We ran RPBE//r2SCAN+rVV10 on the reaction 1/2 S2(g) → S(surface) on Ir(111) + 11.8 S/nm² (adsorbed on the bare surface) (simulation cell with a 0.76 nm² cross-section parallel to the surface) (remark: r2SCAN+rVV10 missed its lab check; a rebuilt layer, which a real surface needn't reach) and found that its mean reaction energy (from zero up to this coverage) is -1.22 eV and its mean reaction energy (from 7.9 per nm² up to this coverage) is -0.02 eV. We ran r2SCAN ΔSCF on r2SCAN+rVV10 geometries on a surface Hf atom (bonded to 6 O; 0.8 Å below the adsorbate-free surface's top heavy atom) beside intact adsorbed pyridine on bare monoclinic HfO2(001) (coverage 0.95 per nm²) (remark: its lab check passed, but had no case like this; the surface is metastable, as it has a lower form; a bond of the surface opens; less sure for a transition metal in a compound) and found that its core-level Hf 4f7/2 binding-energy shift (relative to the substrate's own line) is -0.20 eV, its initial-state part of the Hf 4f7/2 shift (relative to the substrate's own line) is -0.34 eV and its final-state (screening) part of the Hf 4f7/2 shift (relative to the substrate's own line) is 0.14 eV. We ran r2SCAN-D4//ωB97X-D3(BJ) on gaseous iPr (name: isopropyl radical) (remark: not checked against measurements; more diffuse functions might bind the anion more; the ion is at best metastable) and found that its anion vertical detachment energy is 0.01 eV. We ran LDA on polar orthorhombic (Pca21) HfO2 with Fe on 6.25% of the cation sites and compensating vacancies on 1.56% of the O sites (stress-free, one quasi-random Hf30Fe2O63 cell, uniform polarization reversal with oxygen crossing the cation planes, through Pbcm) (remark: not checked against measurements) and found that its switching barrier is 147.1 meV per formula unit, its energy of the reversed state relative to the start, with the dopants left in place is 3.2 meV per formula unit and its spontaneous polarization (half the charge switched along c) is 67.6 μC/cm². We ran r²SCAN on a boron-on-germanium substitution in zinc-blende GeSi (ordered approximant, net defect charge -1 e) and found that its displacement of B from the lattice site is 0.01 Å. We ran optB88-vdW//rev-vdW-DF2 on H loss from adsorbed Mo(NH)F2 to give MoNF2* and H* on β-Mo2N(001) with Mo/N termination (remark: the same calculation in rev-vdW-DF2 missed its lab check; the barrier may be too low, as DFT didn't follow the whole path) and found that its activation barrier from the adsorbed reactant is 1.14 eV. We ran r2SCAN+rVV10 on one Cl2 molecule in amorphous SiO2 of low density (at one cell's bottleneck, in a ring of 10 Si and 10 O atoms, centred 2.81 Å from the nearest atom of the undisturbed glass, closest contact Cl to O 2.98 Å, at the transition state) (remark: the glass is a bond-switching model) and found that its harmonic wavenumber of the guest with the glass held still (highest mode) is 560 cm-1, its harmonic wavenumber of the guest with the glass held still (2nd highest mode) is 150 cm-1, its harmonic wavenumber of the guest with the glass held still (3rd highest mode) is 110 cm-1, its harmonic wavenumber of the guest with the glass held still (4th highest mode) is 80 cm-1 and its harmonic wavenumber of the guest with the glass held still (5th highest mode) is 60 cm-1. We ran r2SCAN+rVV10//rev-vdW-DF2 on HF adsorbed on the Mo(110) surface (remark: the same calculation in rev-vdW-DF2 missed its lab check) and found that its adsorption energy (negative if bound) is -0.41 eV. We ran CCSD(T)//PBE0-D3(BJ) on the gas-phase reaction Pt(MeCp)(CH3)3 → Pt(MeCp)(CH3) + C2H6 (remark: not checked against measurements; a ground state's spin is unsure) and found that its reaction enthalpy at 298 K is 96.8 kJ/mol. When the reaction Si-N + H2O → Si-OH + H-N of one molecule with one Si-N bond in Si4O5N2 with an amorphous structure (on average for 3 bonds taken as representative) is calculated with r2SCAN+rVV10 (remark: barely checked against measurements; a learned potential made the glass; probably about 0.2 eV too low, to judge by coupled cluster on molecules; at some sites the attacked bond doesn't fully break; at some sites a higher saddle may lie on the way; at some sites it includes the molecule's move from another atom, where it may react more easily), the activation barrier (from the molecule's lowest state beside the bond) is 1.92 eV. We ran RPBE//rev-vdW-DF2 on the reaction Co(CH2CHCH2)* → Co* + CH2CHCH2* on Al/Co-terminated CoAl(110) (remark: this method puts whole depositions too far uphill; the program warned about an electronic state; may include the slab's own magnetism) and found that its reaction energy (each species adsorbed separately) is 0.22 eV. We ran ωB97M-V//ωB97X-D3(BJ) on the gas-phase dissociative ionization e⁻ + SiCpCl2 → SiCl2 + Cp⁺ + 2 e⁻ (remark: not checked against measurements) and found that its thermochemical threshold energy at 0 K is 9.42 eV. When the hcp Ru(0001) / C49 ZrSi2(001) junction (bottom-to-top order, 17:4 surface-cell match, maximum strain 1.9%, 11° twist between close-packed rows of successive crystals) is calculated with r²SCAN (remark: an idealized interface), the interlayer spacing (between the lower Ru and the upper ZrSi2) is 2.06 Å, the shortest Ru-Si distance (between the lower Ru and the upper ZrSi2) is 2.30 Å and the shortest Ru-Zr distance (between the lower Ru and the upper ZrSi2) is 2.50 Å. When gaseous [BeEt2]2 is calculated with PBE0-D3(BJ), the shortest Be-C distance (centre to ligand) is 1.710 Å, the longest Be-C distance (centre to ligand) is 1.832 Å, the intrinsic atomic orbital charge on the central Be is 1.47 e, the Bader charge on the central Be is 1.67 e and the distance between the two central atoms is 1.965 Å. When the conversion of adsorbed Rh(CH3)(CO)2 and adsorbed hydrogen into adsorbed Rh(CO)2 and adsorbed CH4 on Rh(111) is calculated with RPBE//rev-vdW-DF2, the activation barrier from the separately adsorbed reactants is 0.63 eV. When the gas-phase dissociative ionization e⁻ + NsBu2 → CH3CH2CHNCH(CH3)CH2CH3 + CH3⁺ + 2 e⁻ (parent molecule: di-sec-butylaminyl radical) is calculated with r2SCAN-D4//ωB97X-D3(BJ) (remark: not checked against measurements), the thermochemical threshold energy at 0 K is 10.97 eV. We ran transition-state theory on ωB97M(2)//PBE0-D3(BJ) on the gas-phase reaction Ti(OiPr)4 → Ti(OH)(OiPr)3 + propene (remark: not checked against measurements) and found that its log10 of the high-pressure rate constant in s⁻¹ (200 °C) is -13.1, its log10 of the high-pressure rate constant in s⁻¹ (300 °C) is -8.3 and its log10 of the high-pressure rate constant in s⁻¹ (400 °C) is -5.0. When a parallel bilayer of MgCl2 on H-MoTe2 in AbA BcA stacking (stacking sequence read from the bottom up, capital letters denote anions, lattice-matched by strain) is calculated with HSE06 on r2SCAN+rVV10 geometries (remark: not checked against measurements), the calculated band gap is 1.45 eV. When a Ga atom (bonded to 4 O; 3.81 Å from the defect) at an O vacancy (charge +2; the missing O was bonded to 3 Ga; nearest metals Ga at 2.0 Å, Ga at 2.2 Å, Ga at 2.4 Å, Zn at 3.1 Å and Ga at 3.1 Å) in a-GaZnO (Ga:Zn = 2:1) is calculated with r²SCAN (remark: not checked against measurements; a learned potential made the glass; without the cell's charged background, about 0.2 eV higher per unit of positive charge; with the core hole its sign may differ), the initial-state Ga 1s binding-energy shift (relative to its element's mean in the defect-free film) is -0.11 eV and the initial-state Ga 1s binding-energy shift (relative to the same atom without the defect) is 0.09 eV. We ran HSE06 on r2SCAN geometries on a Zn atom (bonded to 4 O; 3.76 Å from the defect) at an O vacancy (charge 0; the missing O was bonded to 1 In and 2 Ga; nearest metals Ga at 1.5 Å, Ga at 1.6 Å, In at 2.7 Å, Zn at 3.3 Å and In at 3.5 Å) in amorphous phase of In-Ga-Zn-O with 1:3:2 cation stoichiometry (remark: such values missed their lab check; a learned potential made the glass) and found that its quadrupole coupling C_Q of ⁶⁷Zn is -30.3 MHz. When isopropoxodimethylaluminium adsorbed on a full inhibitor layer of butanethiol (bound by BuSH → C4H9S* + ½ H2; 6.1 per nm²) on clean Cu(111) surface (1.48 nm² periodic slab, gas held at 10 Pa) is calculated with transition-state theory on optB88-vdW//r2SCAN+rVV10 (remark: not checked against measurements; with estimated vibrations), the log10 of the equilibrium fractional coverage by the intact molecule, ignoring reactions (250 °C) is -9.2. We ran LDA on wurtzite AlN with 16.7% B on the cation sublattice ((0001) film, +3% biaxial strain, one Al40B8N48 SQS) (remark: the same calculation in r2SCAN+rVV10 missed its lab check) and found that its electromechanical coupling kt² is 15.9 %. When the dissociation of an isolated GaHF molecule into GaF and H⁻ upon capture of a free electron is calculated with ωB97M-V//ωB97X-D3(BJ) (remark: not checked against measurements), the thermochemical threshold energy at 0 K is 0.02 eV. When Sn in place of one Ir atom 0.8 Å below the Si-terminated IrSi(011) surface (axes b < a < c, Sn relaxes off the site) is calculated with rev-vdW-DF2, the height of Sn above the clean surface's top atoms is 0.86 Å, the displacement of Sn from the lattice site is 1.81 Å, the distance from Sn to the nearest Ir is 2.71 Å, the distance from Sn to the nearest Si is 2.88 Å, the Bader charge of Sn is 0.55 e and the largest displacement of a host atom is 0.29 Å.